Calculated properties

crystal, space group, system, method, remark, a_iso(⁹¹Zr) [MHz]
monoclinic zirconia, P21/c, "H–F complex (H_i–F_O), charge +1, spin 1/2, on the O site with 3 Zr at a mean 2.09 Å, about C1 symmetry, nucleus: Zr with 7 O at 2.05 to 2.25 Å, 3.34 Å from the atom with the most spin", PBEsol on HSE06 geometries, "hardly checked against measurements for such a metal; this charge is never the stable one; much of the isotropic part may be the PAW potential's error; the isotropic part is numerically unsure by about 3 MHz; the orbital term is left out, and may be large; the isotropic part lacks core polarization", -6.53